[hybrid DFT (HSE06)] Hf2TaAu in P4/mmm (remark: doubtful: it includes the strain energy of another functional's geometry): enthalpy of formation = -0.22 eV/atom
[MACE-MPA-0 (machine-learned potential)] Mg₈Ag₂In in Imm2, no. 44 (remark: without LO-TO splitting): maximum zone-center phonon frequency (no LO-TO splitting) = 250 cm-1
[PET-OMat-S (machine-learned potential)] Nb₈MoRh₇ in Cmmm, no. 65, long dopant–dopant distance: pair binding energy (negative = bound) = -0.368 eV
[DFT-PBEsol] Ni₈P in I4/mmm, no. 139: cell parameter a = 7.286 Å, c-axis lattice parameter = 3.482 Å, density = 8.994 g cm⁻³, avg. NN distance r_NN = 2.400 Å, shortest interatomic distance = 2.389 Å
[DFT-PBEsol] Zr₂Ir₆B(111) slab in Fm3̄m, no. 225, film thickness 9.3 Å: calculated electronic band gap = 0.00 eV
[hybrid DFT (HSE06)] LuBiO4 in P21/c, (001) surface, 7.6 Å film: calculated electronic band gap = 1.76 eV
[DD-RSH-CAM] rhombohedral LaGaO₃ in R3̄c, no. 167, P_O defect, doped with 16.7% phosphorus: total spin magnetic moment of the cell = 1 μ_B, highest spin moment of any atom = 0.345 μ_B
[SOGGA11] Sr2CaPd3Sb4 in P-4m2, neutral Sb vacancy (site 3 of 3), 30-atom cell: density of states N(E) averaged over approximately E_F ± 0.4 eV = 0.424 states/eV per atom